Computed values

Compound; Symmetry; System; Functional; Remark; Result
the reaction 2 Ni(acac)2(g) + 7 Al(C2H5)3(g) → Ni2Al3(s) + 4 Al(C2H5)2(acac)(g) + 13 C2H4(g) + 13/2 H2(g); -; acac: acetylacetonate; rev-vdW-DF2; this method missed its lab check, putting depositions too far uphill; "reaction energy without zero-point or thermal corrections -0.71 eV; ΔG_rxn (200 °C, each gas at 1 bar) -10.97 eV; ΔG_rxn (300 °C, each gas at 1 bar) -12.74 eV; ΔG_rxn (400 °C, each gas at 1 bar) -14.50 eV"
Ru; P63/mmc; Ti-O pair (Ti on Ru's site and interstitial O), 96-site supercell, 2.74 Å apart, sharing 3 host neighbours, O beside 4 Ru; r2SCAN; "not checked against measurements; may not be converged with the k-mesh"; pair binding energy (positive when binding is favorable) 0.050 eV